{"compound": "caesium tetrafluoroaluminate", "space_group": "P-62m, hexagonal", "system": "point defect Hg_Al, 1-in-6 replacement", "method": "r²SCAN+D3(BJ)", "net spin magnetic moment per cell [μ_B]": 1, "largest local magnetic moment (spin contribution) [μ_B]": 0.335}
{"compound": "HfAt4", "space_group": "P-1", "system": "neutral At vacancy (1-fold site), 30-atom cell", "method": "r²SCAN+D3(BJ)-ATM", "net spin magnetic moment per cell [μ_B]": 1, "largest local magnetic moment (spin contribution) [μ_B]": 0.323}
{"compound": "Bi2Sb4Se4Te5", "space_group": "P1, triclinic", "system": "point defect Se_Sb^× (site 2 of 4), 30-atom supercell", "method": "DFT-LDA", "remark": "doubtful", "net spin magnetic moment per cell [μ_B]": 0.002, "largest local magnetic moment (spin contribution) [μ_B]": 0.000}
{"compound": "ZrTeHI", "system": "Sb substituting for Te in a sheet, 1 in 9", "method": "GAM", "net spin magnetic moment per cell [μ_B]": 1, "largest local magnetic moment (spin contribution) [μ_B]": 0.146}
{"compound": "PrCo2Si2", "space_group": "I4/mmm, tetragonal", "system": "point defect V_Co^×, 25-atom supercell", "method": "MVS", "net spin magnetic moment per cell [μ_B]": 11.28, "largest local magnetic moment (spin contribution) [μ_B]": 1.924}
{"compound": "NiBi2F8", "system": "neutral F vacancy (next to 1 Ni) in a sheet, 33-atom cell", "method": "r²SCAN+rVV10", "net spin magnetic moment per cell [μ_B]": 5, "largest local magnetic moment (spin contribution) [μ_B]": 1.748}
{"compound": "Li2MnSnSe4", "space_group": "I-4, tetragonal", "system": "point defect Sb_Mn, 1-in-4 replacement", "method": "HSE06 hybrid DFT", "remark": "doubtful: the k-mesh, or the interpolation on it, may be too coarse", "net spin magnetic moment per cell [μ_B]": 4}
{"compound": "MgMnC2O6", "space_group": "R-3, rhombohedral", "system": "point defect N_O, 1-in-18 replacement", "method": "r²SCAN+rVV10", "net spin magnetic moment per cell [μ_B]": 14, "largest local magnetic moment (spin contribution) [μ_B]": 4.427}
{"compound": "β-selenious anhydride", "system": "point defect Nb_Se (site 1 of 2), 1-in-8 replacement", "method": "optB88-vdW", "net spin magnetic moment per cell [μ_B]": 1, "largest local magnetic moment (spin contribution) [μ_B]": 0.706}
{"compound": "Ba2BiTaO6", "space_group": "R-3", "system": "Mg substituting for Bi, 1 in 4", "method": "HSE06 hybrid DFT", "remark": "doubtful", "net spin magnetic moment per cell [μ_B]": 0.249, "largest local magnetic moment (spin contribution) [μ_B]": 0.018}
{"compound": "La3IrO7", "space_group": "Cmcm, orthorhombic", "system": "point defect Ru_Ir, 1-in-4 replacement", "method": "HISS", "net spin magnetic moment per cell [μ_B]": 9, "largest local magnetic moment (spin contribution) [μ_B]": 1.950}
{"compound": "triclinic cupric tungstate", "system": "point defect Te_Cu, 1-in-4 replacement", "method": "r2SCAN meta-GGA", "remark": "not the ground state", "net spin magnetic moment per cell [μ_B]": 1, "largest local magnetic moment (spin contribution) [μ_B]": 0.383}
{"compound": "NaYCo4O8", "space_group": "F-43m", "system": "Pt substituting for Co, 1 in 8", "method": "HSE06 hybrid DFT", "remark": "doubtful", "net spin magnetic moment per cell [μ_B]": 0.005, "largest local magnetic moment (spin contribution) [μ_B]": 0.014}
{"compound": "Cs2CuAuCl2Br4", "space_group": "I4/mmm, tetragonal", "system": "point defect V_Cs^×, 30-atom supercell", "method": "HSE06 hybrid DFT", "remark": "doubtful", "net spin magnetic moment per cell [μ_B]": 1}
{"compound": "aluminium orthovanadate", "space_group": "F-43m, cubic", "system": "point defect Ge_Al, 1-in-8 replacement", "method": "BEEF-vdW", "net spin magnetic moment per cell [μ_B]": 1, "largest local magnetic moment (spin contribution) [μ_B]": 0.216}
{"compound": "rhombohedral perovskite BiAlO3", "system": "vanadium dopant on an Al site, 25% V-doped", "method": "N12", "net spin magnetic moment per cell [μ_B]": 1.998, "largest local magnetic moment (spin contribution) [μ_B]": 1.771}